Calculated properties

| Formula | Symmetry | System | Theory | Remark | Result | experiment |
|---|---|---|---|---|---|---|
| Ti2AlN | P63/mmc | H migration by the interstitial mechanism, no tunneling, in the slowest direction, along [001] | PBEsol + harmonic transition-state theory on rescaled r2SCAN geometries and vibrations | not checked against measurements | log₁₀[D(100 °C)/(m² s⁻¹)] -45.7; log₁₀[D(400 °C)/(m² s⁻¹)] -27.5; log₁₀[D(800 °C)/(m² s⁻¹)] -19.2; diffusion Ea (local Arrhenius slope, 400 °C) 3.01 eV; common logarithm of the diffusion frequency factor D₀ in m²/s at 400 °C -5.0 | - |
| gallium nitride (GaN) | - | B–H complex (B_{Ga}–H_{i}), ground-state configuration in each charge state | HSE06 | not checked against measurements | relaxation volume in charge state +1 with the Fermi level at the valence band maximum -4.6 Å^3; relaxation volume ΔV_rel of the +1 charge state, Fermi energy at the conduction band edge 1.5 Å^3; linear strain dependence of the formation energy under in-plane biaxial tension on (001), defect charge +1, Fermi level pinned at the valence band edge 8 meV/%; rate of change of the formation energy with uniaxial-stress tensile strain along [100], q = +1, Fermi energy at the valence band edge, lowest value over orientations -40 meV/%; upper limit over orientations of the formation energy vs. tensile strain slope, uniaxial stress along [100], charge +1, Fermi energy at the valence band edge 88 meV/% | - |
| dried amorphous SiO2, with strained, exposed Si and 1.4 free OH per nm² | - | reaction O-H* + SiMe3(NMe2) → O-SiMe3* + HNMe2 (first ligand exchange), 1.45 nm² slab cell | ωB97M-V//r2SCAN+rVV10 | r2SCAN+rVV10 missed its lab check on barriers; a more strongly bound state lies off this path; one patch of a glass that a learned potential made | transition-state energy relative to the adsorbed state 0.51 eV; energetic span of the reaction path, desorption included (largest rise from any state to a later one) 0.52 eV | - |
| non-crystalline In-Ga oxide of metal composition In:Ga = 1:1 | - | In atom (bonded to 6 O; 3.45 Å from the defect) at an O vacancy holding two H (charge 0; as two H on metals; the missing O was bonded to 1 In and 2 Ga; nearest metals Ga at 1.8 Å, In at 2.1 Å, Ga at 2.9 Å, Ga at 3.0 Å and Ga at 3.3 Å) | r2SCAN | not checked against measurements; a learned potential made the glass; includes a lasting rearrangement of the glass; with the core hole its sign may differ | In 1s XPS binding energy shift (initial-state approximation) referenced to the mean of all In sites in the defect-free film -0.24 eV; initial-state contribution to the In 1s binding energy shift, referenced to the same atom with no defect present -0.01 eV | - |
| amorphous In-Ga-Zn oxide (In:Ga:Zn = 4:1:1) | - | O atom (bonded to 3 In and 1 Zn; 2.57 Å from the defect) at an O vacancy holding one H (charge +1; as H on metal; the missing O was bonded to 3 In and 1 Zn; nearest metals Zn at 1.9 Å, In at 2.1 Å, In at 2.2 Å, In at 2.4 Å and In at 3.6 Å) | LAK on r2SCAN geometries | such values missed their lab check; a learned potential made the glass | nuclear quadrupole coupling constant C_Q of ¹⁷O 4.23 MHz | - |
| diamond cubic Si | Fd-3m | S on Si's site, in its lowest form at each charge | DD-r2SCAN | - | ε(+/2+) − Ev 0.43 eV; pressure coefficient of the (+2/+1) transition level relative to the valence band maximum -1 meV/GPa; pressure coefficient of EC − ε(+2/+1) -16 meV/GPa | Si (Fd-3m): defect level below the conduction band 302 meV, or 0.302 eV (for S, double donor, neutral S0 state (two bound electrons)) |
| gaseous GaH(PH3) | - | name: hydrido(phosphine)gallium | binary-encounter-Bethe (BEB) theory on Hartree-Fock orbitals with an ωB97M-V threshold | not checked against measurements | kiz (Maxwellian, Te = 2 eV) 8.5e-16 m³/s; kiz (Maxwellian, Te = 3 eV) 4.6e-15 m³/s; kiz (Maxwellian, Te = 5 eV) 2.1e-14 m³/s; kiz (Maxwellian, Te = 10 eV) 8.4e-14 m³/s | - |
| gas-phase dissociative electron attachment e⁻ + Mo(PMe3) → Mo⁻ + PMe3 | - | - | PBE0-D3(BJ)//ωB97X-D3(BJ) | not checked against measurements; a ground state's spin is unsure | thermochemical threshold Eth(0 K) 0.16 eV | - |
| the aqueous cleavage of the Si-N bond of SiF3-NH2 (a cluster model of silicon nitride) by H3PO4 | - | 3 further explicit waters, etchant at 1 mol/L, associative path | ωB97M-V/C-PCM//B3LYP-D4 | this method missed its lab check; another path, with a much lower barrier, may be taken instead; ωB97M-V's Si-N barriers are far below those from measured etch rates | maximum Gibbs energy rise from the reactants or any minimum to a later transition state at 25 °C 67.4 kJ/mol; log10 of the per-bond transition state theory rate in s⁻¹ at 25 °C in 1 M etchant 1.0 | - |
| C | Fd-3m | Ti on C's site, charge -1, spin 1/2, about D2d symmetry, nucleus: C with 4 C at 1.54 to 1.56 Å, 2.95 Å from the atom with the most spin, mean of 8 alike | r2SCAN on HSE06 geometries | in a test radical the isotropic part was over 25% off the all-electron value | isotropic ¹³C hyperfine coupling constant 4.61 MHz; dipolar part of the ¹³C hyperfine interaction, (A∥ − A_iso)/2 0.58 MHz | - |
| In-Ga-Zn oxide (amorphous, 1:1:2 metal atomic ratio) | - | Ga atom (bonded to 4 O; 3.26 Å from the defect) at interstitial H (charge -1; as H on metal; nearest metals Zn at 1.8 Å, In at 1.9 Å, Zn at 2.9 Å, Ga at 3.0 Å and Zn at 3.2 Å) | r2SCAN | not checked against measurements; a learned potential made the glass; usually not the lowest form at this charge; without the cell's charged background, about 0.2 eV higher per unit of positive charge; with the core hole its sign may differ | Ga 1s XPS binding energy shift (initial-state approximation) referenced to the mean of all Ga sites in the defect-free film -0.30 eV; initial-state contribution to the Ga 1s binding energy shift, referenced to the same atom with no defect present -0.04 eV | - |
| non-crystalline In-Zn oxide of metal composition In:Zn = 1:1 | - | In atom (neighbours O at 2.03, 2.11, 2.15, 2.27, 2.44 and 2.52 Å; nearest metal Zn at 3.27 Å; 2.04 Å from the defect) at an O vacancy (charge +2; the missing O was bonded to 3 In and 2 Zn; nearest metals In at 2.0 Å, In at 2.4 Å, Zn at 2.5 Å, Zn at 2.7 Å and In at 2.7 Å) | r2SCAN ΔSCF | not checked against measurements; a learned potential made the glass; without the cell's charged background, about 0.2 eV higher per unit of positive charge | In 3d binding energy relative to the average for indium in the defect-free film 0.28 eV | - |
| gaseous SiCpH | - | name: (cyclopentadienyl)hydridosilicon | ωB97M-V without VV10//ωB97X-D3(BJ) | - | dipole moment 1.03 D | - |
| SiO2 on strain-relaxed Si0.25Ge0.75(001) | - | Si atom (bonded to 1 Si at 2.33 Å and 3 Ge at 2.41 to 2.42 Å; 2.4 Å into the Si0.25Ge0.75 from the interface) in a stack | PBEsol ΔSCF on HSE06 geometries | atoms' shifts narrowly missed their lab check; one small model of the interface; the alloy is an ordered stand-in; the frozen core made Si's shifts 12% too large in test molecules | Si 2p binding energy shift relative to the average inside the Si0.25Ge0.75 layer -0.02 eV; initial-state Si 2p binding-energy shift with respect to the average line position in the Si0.25Ge0.75 interior -0.08 eV; ΔBE(Si 2p) from final-state screening (vs. Si0.25Ge0.75 interior average) 0.06 eV | - |
| amorphous In-Zn oxide (In:Zn = 1:2) | - | Zn atom (neighbours O at 1.89, 1.93 and 1.97 Å; nearest metal Zn at 2.77 Å; 2.26 Å from the defect) at an O vacancy (charge +1; the missing O was bonded to 2 In and 2 Zn; nearest metals In at 2.0 Å, Zn at 2.3 Å, Zn at 2.5 Å, In at 2.7 Å and Zn at 3.2 Å) | HSE06 on r2SCAN geometries | not checked against measurements; a learned potential made the glass; it may ionize in a larger cell; the isotropic part lacks core polarization; this form is never the stable one in HSE06 | ⁶⁷Zn isotropic hf coupling 92.0 MHz; ⁶⁷Zn hyperfine coupling Axx (smallest-magnitude principal value) 84.0 MHz; principal value of A(⁶⁷Zn) with the second-largest magnitude 86.0 MHz; zinc-67 principal hyperfine parameter A of largest magnitude 105 MHz | - |
| clean germanium-terminated silicon (001) surface, 2×1 | - | reaction BH3(g) → BH2* + H* (dissociative adsorption) at the two atoms of one dimer (bare Ge and bare Ge), 2.36 nm² slab cell | HSE06-D3(BJ)//r2SCAN+rVV10 | not checked against measurements | binding energy before reaction (negative if bound) -1.50 eV; reaction energy from separated reactants to product -1.47 eV | - |
| In-Ta co-doped m-Hf0.5Zr0.5O2 (P21/c), 3.12 cat% In and 3.12 cat% Ta | - | zero stress, one Hf15Zr15InTaO64 special quasirandom structure (SQS) | r2SCAN+rVV10 | - | Bader charge of In (average) 2.04 e; Bader charge of Hf (average) 2.72 e; Bader charge of Zr (average) 2.68 e; Bader charge of Ta (average) 3.04 e; Bader charge of O (average) -1.35 e | - |
| Ge | Fd-3m | slip by 1/2[1-10] on (111), in the shuffle set, under 3% tensile strain along the plane's normal, counting the work against that constant stress | r2SCAN | - | magnitude of the slip vector 4.014 Å | - |
| hydroxylated monoclinic HfO2(-111), with 2.3 terminal OH and 2.3 bridging OH per nm² | - | surface Hf atom (bonded to 6 O, and to N of the adsorbate; 1.5 Å below the adsorbate-free surface's top heavy atom) beside the adsorbed product of the step O-H* + O-Hf(C5H5)(NMe2)2* → (O)2Hf(C5H5)(NMe2)* + HNMe2 (earlier: HfCp(NMe2)3 binds at O-H and loses NMe2 as HNMe2), coverage 0.76 per nm² | r2SCAN ΔSCF on r2SCAN+rVV10 geometries | its lab check passed, but had no case like this; the product may have lower forms; less sure for a transition metal in a compound | Hf 4f7/2 chemical shift referenced to the substrate's own Hf 4f7/2 line -0.08 eV; initial-state term of ΔEB(Hf 4f7/2) relative to the substrate line -0.06 eV; final-state relaxation term in BE(Hf 4f7/2) − BE(substrate Hf 4f7/2) -0.02 eV | - |
| Si substituting for Mo at the asymmetric 60° grain boundary (-9 3 4)/(-5 -1 20) in C11b MoSi2 | - | antisites at 6.63 at./nm² in the lowest-energy distribution found | PBEsol + Landauer transport | the same calculation in r2SCAN missed its lab check on pure metals' clean boundaries; includes any change in the boundary's own structure; a lower structure may exist; sensitive to the cell, as the crystal has few channels | added area-specific resistance vs. the undoped boundary 6.2 fΩ m² | - |
| Ta⁺ + I + 2e⁻ channel of gas-phase TaI electron ionization | - | - | r2SCAN-D4//ωB97X-D3(BJ) | not checked against measurements; includes a large, rough spin-orbit shift; a ground state's spin is unsure; an atom's spin-orbit lowering may be too small | thermochemical threshold Eth(0 K) 10.20 eV | - |
| CuAu | P4/mmm | antiphase domain boundary on (111), one half-crystal displaced by 1/2[10-1] relative to the other | r2SCAN | rough | excess volume per unit fault area, ΔV/A 0.02 Å | - |
| single Nb atom on suspended h-BN monolayer with a tetravacancy centred on one N whose 6 edge atoms are substituted by O | - | - | HSE06+rVV10 on r2SCAN+rVV10 geometries | not checked against measurements; the top is a crossing of two electronic states; assumes that the spin changes freely | penetration barrier through the sheet from the landing site 0.35 eV | - |
| gas-phase reaction SiMe3(iPr) → SiHMe3 + propene | - | - | r2SCAN-D4//PBE0-D3(BJ) | not checked against measurements | enthalpy of activation at 298 K (one step) 355.6 kJ/mol | - |